DFT results

Crystal	Space group	experiment	Functional	Remark	Result
Ca2TaPbO6	R3, no. 146	-	MACE-MPA-0 (machine-learned potential)	-	single-crystal elastic constant C44 35.03 GPa; νH 0.333; polycrystalline longitudinal sound velocity 4.995 km s⁻¹; polycrystalline shear wave velocity 2.502 km s⁻¹; Debye temperature from elastic constants 341.8 K
VP	I41md, no. 109	-	GAM	-	single-crystal elastic constant C44 148.4 GPa; νH 0.224; polycrystalline longitudinal sound velocity 8.247 km s⁻¹; polycrystalline shear wave velocity 4.918 km s⁻¹; Debye temperature from elastic constants 708.9 K
CdZn4SSe4	I-4m2, no. 119	-	Stillinger-Weber (force field)	-	single-crystal elastic constant C44 35.43 GPa; νH 0.301; polycrystalline longitudinal sound velocity 4.571 km s⁻¹; polycrystalline shear wave velocity 2.437 km s⁻¹; Debye temperature from elastic constants 284.4 K
Y2Pt3PdSn2	P3m1, no. 156	-	PET-OMAD-S (machine-learned potential)	-	single-crystal elastic constant C44 51.16 GPa; νH 0.324; polycrystalline longitudinal sound velocity 4.132 km s⁻¹; polycrystalline shear wave velocity 2.108 km s⁻¹; Debye temperature from elastic constants 260.5 K
FeIr3	Pm-3m	-	HSE06	not the ground state; doubtful	single-crystal elastic constant C44 287.9 GPa; νH 0.229; polycrystalline longitudinal sound velocity 5.826 km s⁻¹; polycrystalline shear wave velocity 3.456 km s⁻¹; Debye temperature from elastic constants 483.1 K
Ni2PtCu4Al3	P3m1, no. 156	-	MACE-MPA-0 (machine-learned potential)	-	single-crystal elastic constant C44 38.06 GPa; νH 0.373; polycrystalline longitudinal sound velocity 4.641 km s⁻¹; polycrystalline shear wave velocity 2.091 km s⁻¹; Debye temperature from elastic constants 289.3 K
TaPd5Si	P4/mmm	-	PET-OMat-S (machine-learned potential)	-	single-crystal elastic constant C44 73.28 GPa; νH 0.347; polycrystalline longitudinal sound velocity 4.774 km s⁻¹; polycrystalline shear wave velocity 2.308 km s⁻¹; Debye temperature from elastic constants 309.4 K
EuAuP	I-4m2	-	PET-OMat-S (machine-learned potential)	-	single-crystal elastic constant C44 30.11 GPa; νH 0.291; polycrystalline longitudinal sound velocity 3.476 km s⁻¹; polycrystalline shear wave velocity 1.886 km s⁻¹; Debye temperature from elastic constants 221.9 K
Ga2Al2BP5	R3m, no. 160	-	PET-OMAD-S (machine-learned potential)	-	single-crystal elastic constant C44 43.33 GPa; νH 0.271; Vickers hardness predicted by an empirical model 7.280 GPa; polycrystalline longitudinal sound velocity 6.896 km s⁻¹; polycrystalline shear wave velocity 3.865 km s⁻¹; Debye temperature from elastic constants 484.4 K
Cu3Ga	Pm-3m	-	r²SCAN	-	single-crystal elastic constant C44 82.83 GPa; νH 0.354; polycrystalline longitudinal sound velocity 4.888 km s⁻¹; polycrystalline shear wave velocity 2.323 km s⁻¹; Debye temperature from elastic constants 338.5 K
RuCo2NiGe2	P3m1, no. 156	-	LDA	-	single-crystal elastic constant C44 50.92 GPa; maximum site-projected spin moment 0.312 μ_B
UNi2Si2	P4/nmm, no. 129	-	PET-OMat-S (machine-learned potential)	-	single-crystal elastic constant C44 86.22 GPa; νH 0.313; polycrystalline longitudinal sound velocity 4.975 km s⁻¹; polycrystalline shear wave velocity 2.595 km s⁻¹; Debye temperature from elastic constants 352.9 K
HgZr2Mo	P4/mmm, no. 123	-	PET-OMat-S (machine-learned potential)	-	single-crystal elastic constant C44 23.70 GPa; νH 0.372; polycrystalline longitudinal sound velocity 3.817 km s⁻¹; polycrystalline shear wave velocity 1.722 km s⁻¹; Debye temperature from elastic constants 211.5 K
rock salt NbC	Fm-3m, no. 225	C44 150 GPa (rock salt, single crystal), Poisson's ratio 0.22 (cubic, 293 K), Debye temperature 742 K (from elastic constants, per gram-atom basis, average or preferred value)	LDA	-	single-crystal elastic constant C44 174.6 GPa; νH 0.233; polycrystalline longitudinal sound velocity 8.877 km s⁻¹; polycrystalline shear wave velocity 5.240 km s⁻¹; Debye temperature from elastic constants 776.2 K
Sr2Pd3ZnGa4	P-4m2, no. 115	-	PET-OMat-S (machine-learned potential)	-	single-crystal elastic constant C44 16.54 GPa; νH 0.406; polycrystalline longitudinal sound velocity 3.632 km s⁻¹; polycrystalline shear wave velocity 1.446 km s⁻¹; Debye temperature from elastic constants 177.7 K
TaTi4W5	P4/mmm, no. 123	-	SevenNet-0 (machine-learned potential)	-	single-crystal elastic constant C44 38.89 GPa; νH 0.411; polycrystalline longitudinal sound velocity 4.478 km s⁻¹; polycrystalline shear wave velocity 1.743 km s⁻¹; Debye temperature from elastic constants 233.3 K
Sc4Ag2CuAl	R-3m	-	SevenNet-0 (machine-learned potential)	-	single-crystal elastic constant C44 10.46 GPa; νH 0.419; polycrystalline longitudinal sound velocity 4.280 km s⁻¹; polycrystalline shear wave velocity 1.599 km s⁻¹; Debye temperature from elastic constants 201.1 K
Ta2W3Mo2	R-3m, no. 166	-	EAM (force field)	-	single-crystal elastic constant C44 112.5 GPa; νH 0.303; polycrystalline longitudinal sound velocity 5.070 km s⁻¹; polycrystalline shear wave velocity 2.697 km s⁻¹; Debye temperature from elastic constants 353.5 K
Nb8Re	I4/mmm, no. 139	-	GFN1-xTB (tight binding)	-	single-crystal elastic constant C44 53.23 GPa; νH 0.307; polycrystalline longitudinal sound velocity 4.143 km s⁻¹; polycrystalline shear wave velocity 2.186 km s⁻¹; Debye temperature from elastic constants 275.3 K
Al4Ti3C6	R-3m	-	SevenNet-l3i5 (machine-learned potential)	-	single-crystal elastic constant C44 119.6 GPa; νH 0.245; polycrystalline longitudinal sound velocity 9.676 km s⁻¹; polycrystalline shear wave velocity 5.624 km s⁻¹; Debye temperature from elastic constants 837.7 K
Mg3Hg3Se4Te2	P3m1, no. 156	-	r²SCAN	-	single-crystal elastic constant C44 12.13 GPa; νH 0.358; polycrystalline longitudinal sound velocity 3.334 km s⁻¹; polycrystalline shear wave velocity 1.569 km s⁻¹; Debye temperature from elastic constants 168.9 K
Nb2MnCu9	P4/mmm, no. 123	-	PET-OMat-S (machine-learned potential)	not the ground state	single-crystal elastic constant C44 50.28 GPa; νH 0.427
FePdMn2N	P4/mmm, no. 123	-	MACE-MPA-0 (machine-learned potential)	-	single-crystal elastic constant C44 78.88 GPa; νH 0.277; polycrystalline longitudinal sound velocity 5.511 km s⁻¹; polycrystalline shear wave velocity 3.060 km s⁻¹; Debye temperature from elastic constants 444.5 K
MgCd2ZnS4	P-42m, no. 111	-	PET-MAD-S 1.6 (machine-learned potential)	-	single-crystal elastic constant C44 31.09 GPa; νH 0.352; polycrystalline longitudinal sound velocity 4.799 km s⁻¹; polycrystalline shear wave velocity 2.295 km s⁻¹; Debye temperature from elastic constants 269.8 K